{"compound": "zinc(II) sulfide", "space_group": "F-43m", "system": "coherent twin boundary on (111), rotational twin, 3% out-of-plane tensile strain, constant-stress energetics (work against the stress included), periodic array with 36 Å spacing", "method": "HSE06 on r2SCAN geometries", "remark": "not checked against measurements", "calculated reference band gap, defect-free bulk [eV]": 3.163}